Calculated properties

r2SCAN run on CoFe7 (R-3m) finished: cobalt site moment = 1.94 μ_B
r2SCAN run on Ga2Pt2Y (P4/nmm) finished: Fermi-level DOS projected onto Y 4d orbitals (per eV per Y atom) = 0.75, Fermi-level DOS projected onto Pt 5d orbitals (per eV per Pt atom) = 0.24, Fermi-level DOS projected onto Ga 4s orbitals (per eV per Ga atom) = 0.032, Fermi-level DOS projected onto Ga 4p orbitals (per eV per Ga atom) = 0.48
r²SCAN+U run on AgNiPdF6 (P42nm) finished: transport spin polarization = -100 %
r2SCAN run on GaPtHo (Pnma) finished: formation energy per atom = -1.23 eV/atom
r2SCAN run on Ag3PF6Cl2 (C2/m) finished: stiffness coefficient c46 = 2.1 GPa
r2SCAN run on FrK2Yb(PO4)2 (P-3m1) finished: CBM effective mass = 28.00 m0
r²SCAN shifted to the HSE06 gap run on Ca2CuO2F2 (I4/mmm) finished: theoretical blueshift of the absorption onset from the bandgap = 1.03 eV, energy at which direct absorption first reaches 10 per micrometre = 3.55 eV, direct absorption coefficient at 589 nm = 0.00 per μm, limiting efficiency of a 0.5-micrometre-thick solar cell based on the direct absorption spectrum = 0.7 %
r²SCAN+rVV10 shifted to the HSE06 gap run on Sc3SBr4Cl3 (P3m1) finished: real part of the refractive index at 589 nm with the electric field perpendicular to c = 2.12, n (E ∥ c, λ = 589 nm) = 2.01